Calculated properties

- tetragonal Ba$_2$Mn$_3$Sb$_2$Te$_2$ (P-4m2): r2SCAN net magnetic moment μ 0.56 μ_B/atom